formula & symmetry & case & experiment & method & remark & work function [eV] \\
\hline
BaGa & P6$_{3}$/mmc & (11-20) face, 11.2 Å thick layer & - & HSEsol & - & 2.6 \\
Se$_{4}$VZr & P2/m & 2D form, 2 layers thick & - & HISS & - & 6.6 \\
Au$_{3}$In & - & (001) thin film, t ≈ 10 Å, outermost In atoms replaced with Sn & - & LDA+SOC & - & 4.9 \\
CrW & - & (001) thin film, t ≈ 12 Å, outermost W atoms replaced with Mo & - & HSE & - & 3.9 \\
BiFr$_{3}$ & Fm-3m & (110) face, 13.3 Å thick layer & - & BEEF-vdW & doubtful & 2.5 \\
Co$_{2}$Ga$_{2}$Ge & P-3m1 & (10-10) face, 10.2 Å thick layer & - & WC & - & 4.6 \\
TiSi & Cmcm & (010) surface, 18.6 Å film & - & r²SCAN & - & 3.5 \\
Ge$_{2}$Hf$_{2}$Ni & C2/m & (010) face, 3.9 Å thick layer & - & DFT-LDA & - & 4.5 \\
Cu$_{4}$Y & I4/mmm & (001) face, 4.4 Å thick layer & - & DFT-LDA & - & 3.3 \\
CuRh$_{5}$ & P4/mmm & (110) face, 7.6 Å thick layer & - & MGGAC & - & 5.1 \\
AuNiSn$_{3}$ & P2$_{1}$/c & (100) face, 13.1 Å thick layer & - & HSE & - & 4.5 \\
La$_{8}$Zn & I4/mmm & (110) face, 7.5 Å thick layer & - & HSEsol & - & 2.9 \\
Mo$_{2}$NbSSe$_{5}$ & - & neutral point defect V$_{Se}$ (site 1 of 5) in a sheet, simulation box of 27 atoms & - & GGA-PBEsol & doubtful & 5.4 \\
MgNSc$_{2}$ & P6$_{3}$/mmc & (11-20) face, 6.4 Å thick layer & - & r²SCAN & - & 3.2 \\
Ag$_{2}$CuSbSe$_{4}$ & I-42m & (100) face, 11.5 Å thick layer & - & r²SCAN & doubtful & 5.1 \\
Ag2V3S6Se & P-62m & (10-10) surface, 14.1 Å film & - & HSE & - & 4.8 \\
AuIn$_{3}$ & - & (100) thin film, film thickness ~10 Å & - & r²SCAN & - & 4.0 \\
RuAl2 & Fddd & (100) surface, 10.6 Å film & - & HSE12 & - & 4.6 \\
Pt7Ni2 & - & (11-20) film, about 7 Å thick ({211} on the underlying cubic axes) & - & DFT-LDA & - & 5.8 \\
IrIn2 & Fm-3m & (110) surface, 8.9 Å film & - & GGA-PBEsol & - & 4.4 \\
NiRu$_{3}$Y$_{4}$ & I4/mmm & (100) face, 11.9 Å thick layer & - & HISS & - & 3.5 \\
Mg$_{2}$Pd & I4/mcm & (100) face, 12.6 Å thick layer & - & HISS & - & 3.3 \\
tetragonal cerium dicarbide & I4/mmm & (110) face, 15.7 Å thick layer & CeC2 (I4/mmm): work function = 2.49 eV & r2SCAN+D4 & - & 2.5 \\
Au$_{2}$Nb$_{3}$ & I4/mmm & (110) face, 7.2 Å thick layer & - & r2SCAN+SOC & - & 4.6 \\
Nb$_{2}$Se & - & (100) thin film, film thickness ~14 Å & - & r²SCAN & - & 4.0 \\
Fe3Sn & - & (10-10) film, about 9 Å thick & - & MS-PBEl & - & 4.4 \\
PtPdIn & C2/m & (010) surface, 8.2 Å film & - & BLYP & - & 4.1 \\
HfTa$_{2}$Te$_{6}$ & C2/m & 2D form, 2 layers thick & - & rVV10 & - & 4.8 \\
Nb$_{5}$Pd$_{2}$ & I4/mmm & (100) face, 8.2 Å thick layer & - & r2SCAN+SOC & - & 3.8 \\
CoNb$_{8}$ & I4/mmm & (100) face, 19.2 Å thick layer & - & r²SCAN & doubtful: the cells may be in different spin or electronic states, so their differences needn't come from the stated change & 3.7 \\
Al$_{5}$Fe$_{2}$Ti & I4/mmm & (100) face, 5.9 Å thick layer & - & HSE & - & 4.4 \\
AsCuMg & P6$_{3}$mc & (10-10) face, 17.7 Å thick layer & - & GGA-PBEsol & - & 4.6 \\